We ran RPBE//rev-vdW-DF2 on the reaction NH3* → NH2* + H* on Ir(211) precovered with 1.6 (EtCp) per nm² (1.82 nm² cell) (remark: any barrier to entering the layer is left out) and found that its energy of the transition state relative to the gas-phase reactant is 0.34 eV.